Calculated properties

ZnSe (zinc selenide) in #129 was studied in HSE06@PBE, where its calculated bandgap energy equals 2.48 eV. Experiment gives ZnSe (zincblende, F-43m) a band gap of 2.67 eV. the (010) intermetallic Fe3CoPdNi surface in #38 (5.3 Å thin film) was studied in GGA-PBEsol, where its calculated bandgap energy equals 0.00 eV. Within r²SCAN, the (010) Nb2Cr2CN surface in #11 (9.1 Å thin film) is found to have a calculated bandgap energy of 0.00 eV. Cu2InGaO4 (copper indium gallium oxide) in #164 was studied in GGA-PBEsol, where its calculated bandgap energy equals 0.50 eV. sphalerite-type ZnTe was studied in HSE06@PBE, where its calculated bandgap energy equals 2.47 eV. Experiment gives it a band gap of 2.25 eV (sphalerite, at Γ). the (001) ordered Ge0.5Si0.5O2 surface in #14 (4.7 Å thin film) was studied in HSE06@PBE, where its calculated bandgap energy equals 6.26 eV. the (100) β-Ga2O3 surface (6.0 Å thin film) was studied in HSE06@PBE, where its calculated bandgap energy equals 3.97 eV. In experiments on bulk Ga2O3 (β, C2/m), the optical gap is 4.7 eV (single crystal, (100) face, UV transmission). Within HSE06@PBE, ordered Sn0.5Ge0.5S in #8 (remark: doubtful: the step to a band edge, which was taken from another method's bands, may not hold here) is found to have a calculated bandgap energy of 0.00 eV.